Calculations on a missing Ga atom (VGa) in zinc-blende GaAs [F-43m, cubic] (charge -2, spin 1/2, about C3v symmetry, nucleus: As with 3 Ga at 2.45 to 2.46 Å, with the most spin) with PBEsol on HSE06 geometries (remark: sensitive to the k-mesh; the isotropic part lacks core polarization; in a test radical the isotropic part was over 25% off the all-electron value) yield an isotropic part of the ⁷⁵As hyperfine interaction of 260 MHz and a ⁷⁵As anisotropic HFCC (A∥ − A_iso)/2 of 112 MHz.
Calculations on a N–As defect pair (NO–AsSi) in quartz (SiO2) [P3_221, trigonal] (charge +1, spin 1/2, about C1 symmetry, nucleus: As with 3 O at 1.68 Å and 1 N at 1.76 Å, part of the defect, 1.76 Å from the atom with the most spin) with PBEsol on HSE06 geometries (remark: the isotropic part lacks core polarization; in a test radical the isotropic part was over 25% off the all-electron value) yield an isotropic part of the ⁷⁵As hyperfine interaction of -115 MHz and a ⁷⁵As anisotropic HFCC (A∥ − A_iso)/2 of -2.78 MHz.
Calculations on the As–vacancy pair (E center) (VSi–AsSi) in diamond cubic Si (charge 0, spin 1/2, about Cs symmetry, nucleus: As with 3 Si at 2.40 to 2.41 Å, part of the defect, 3.75 Å from the atom with the most spin) with PBEsol on HSE06 geometries (remark: the isotropic part lacks core polarization; in a test radical the isotropic part was over 25% off the all-electron value) yield an isotropic part of the ⁷⁵As hyperfine interaction of 54.9 MHz and a ⁷⁵As anisotropic HFCC (A∥ − A_iso)/2 of 1.53 MHz.